Simulation summary

Q: What does harmonic transition-state theory on r2SCAN+rVV10//rev-vdW-DF2 give for the reaction CHNC* → CH* + CN* on Ir(111) (remark: the same calculation in rev-vdW-DF2 missed its lab check on barriers)?
A: The decadic logarithm of the forward rate coefficient in s⁻¹ at 200 °C is 5.9, the decadic logarithm of the forward rate coefficient in s⁻¹ at 300 °C is 7.1, the decadic logarithm of the forward rate coefficient in s⁻¹ at 400 °C is 8.0 and the log10 of the backward rate constant in site⁻¹ s⁻¹ at 300 °C and unit coverages is -0.8.

Q: What does scalar-relativistic LDA give for a two-atom system of uncharged Cl and Fe in free space (lowest potential curve found, separated-atom asymptote set to zero) (remark: not checked against measurements)?
A: The interatomic potential energy U(r) at r = 0.5 Å is 854.5 eV, the interatomic potential energy U(r) at r = 0.6 Å is 493.9 eV, the interatomic potential energy U(r) at r = 0.7 Å is 278.4 eV, the interatomic potential energy U(r) at r = 0.8 Å is 155.9 eV, the interatomic potential energy U(r) at r = 0.9 Å is 91.40 eV and the interatomic potential energy U(r) at r = 1 Å is 56.36 eV.

Task: estimate the HSE06 at r2SCAN's lattice result for C at the O position next to W at the Hf position in monoclinic HfO2 (charge state -1, 4-fold coordinated O site, C1 symmetry).
Answer: bond length r(C–W) in the defect centre 1.847 Å

Q: What does B2GP-PLYP-D3(BJ)//ωB97X-D3(BJ) give for CdF → Cd + F (gas phase) (remark: not checked against measurements)?
A: The energy required to break the bond at T = 0 K is 2.46 eV.